First-principles data

| Crystal | Symmetry | Case | Theory | Remark | Result |
|---|---|---|---|---|---|
| Fd-3m C(100) on I4/mcm AgAuF4(100) | - | - | r2SCAN+rVV10 with HSE06 band edges | - | valence offset (film less substrate) -0.14 eV; conduction offset (film less substrate) 2.86 eV |
| Zn4MgO5 | P3m1, No. 156 | - | r²SCAN | - | rms displacement along one axis at 298 K (Mg) 0.079 Å; rms displacement along one axis at 298 K (Zn) 0.085 Å; rms displacement along one axis at 298 K (O) 0.082 Å |
| AgPdS2O8 | C2/m, No. 12 | evaluated at temperature T = 300 K | r²SCAN | - | lattice thermal conductivity within one 100 nm grain (a) 1.1 W/(m K); lattice thermal conductivity within one 100 nm grain (b) 2.7 W/(m K) |
| HgCu2GeTe2S2 | Fmm2, No. 42 | hole transport | HSE06 + SOC | - | Seebeck coefficient at 300 K (doping 1e+18 per cm³) 410 μV/K; Seebeck coefficient at 300 K (doping 1e+19 per cm³) 227 μV/K; Seebeck coefficient at 300 K (doping 1e+20 per cm³) 113 μV/K; Seebeck coefficient at 300 K (doping 1e+21 per cm³) 68 μV/K |
| F-43m GaSb(100) on P4/nmm BiOF(001) | - | - | r2SCAN+rVV10 with HSE06 band edges | this method missed its lab check | conduction offset (film less substrate) 0.70 eV |
| O0.5714In0.1429Ga0.1429Zn0.1429 glass | - | Cu substitutional on In | HSE06 | this method failed its lab check; a learned potential made the glass; often metastable | standard deviation over sites of the transition level above valence band (-1/-2) 0.46 eV |
| BaAl2O7B2 | R32, No. 155 | hole transport | HSE06 + SOC | The holes are so heavy that they may hop rather than move in bands, which the calculation assumes | Seebeck coefficient at 300 K (doping 1e+18 per cm³) 798 μV/K; Seebeck coefficient at 300 K (doping 1e+19 per cm³) 600 μV/K; Seebeck coefficient at 300 K (doping 1e+20 per cm³) 401 μV/K; Seebeck coefficient at 300 K (doping 1e+21 per cm³) 200 μV/K |
| CsAlF4·2H2O | C2/c, No. 15 | hole transport | HSE06 + SOC | The holes are so heavy that they may hop rather than move in bands, which the calculation assumes | Seebeck coefficient at 900 K (doping 1e+18 per cm³) 851 μV/K; Seebeck coefficient at 900 K (doping 1e+19 per cm³) 653 μV/K; Seebeck coefficient at 900 K (doping 1e+20 per cm³) 454 μV/K; Seebeck coefficient at 900 K (doping 1e+21 per cm³) 256 μV/K |
| IrFeY | Imma, No. 74 | - | r²SCAN | - | field gradient Vzz (Ir) -25.0 ×10²¹ V/m²; field gradient's asymmetry (Ir) 0.39 |
| PtLa2Ba | R3m, No. 160 | - | r²SCAN | - | electrons per atom (filled shells, Pt 5d) 8.8; band centre from the Fermi level (filled shells, Pt 5d) -4.04 eV |
| WSrON2 | P1, No. 1 | Nb substitutional on W, 1a site at x = 0.64, y = 0.62, z = 0.11, in equilibrium with the competing phases the host would decompose into | r2SCAN with HSE06 band edges | - | formation energy with Fermi level in mid gap 0.99 eV |
| SrLaPt | Pmmn | - | r2SCAN+rVV10 | - | highest NQR line (La) 3.59 MHz; field gradient Vzz (Pt) 11.2 ×10²¹ V/m²; field gradient's asymmetry (Pt) 0.69 |
| Rh2MoO6 | P42/mnm | electrons | r2SCAN + SOC | The undoped crystal's own electrons and holes change the coefficient by 10 μV/K or more up to 10²¹ per cm³ at 300 K, up to 10²¹ at 600 K and up to 10²¹ at 900 K, and the second set's often at heavier doping and lower temperature too. Those values, of which some even have their sign reversed, hang on the overlap, and on giving electrons and holes the same relaxation time. r2SCAN can close a real gap. HSE06 gives these bands a gap of 0.63 eV | Seebeck coefficient at 600 K (doping 1e+18 per cm³) -7 μV/K |
| Al2PtNiCo2Mn2 | P-4m2, No. 115 | - | r2SCAN + SOC | - | orbital moments (spins along a, Al) -0.002 μB |
| vacancy-ordered double perovskite rubidium hexaiodoplatinate(IV) | - | hole transport | HSE06 + SOC | - | highest power factor over relaxation time (with a coefficient of at least 100 microvolt per K, 300 K) 14 ×10¹⁰ W/(m K² s) |
| IrCrPdO6 | P-31c, No. 163 | - | r²SCAN | - | universal anisotropy index 0.55 |